DFT results

Sc5MgRu4 (space group P4/mmm) / r²SCAN / interband ε2 (3 eV): 13 / interband ε2 (5 eV): 10
FePt (space group Pmma) / r²SCAN / interband ε2 (3 eV): 16 / interband ε2 (5 eV): 7.3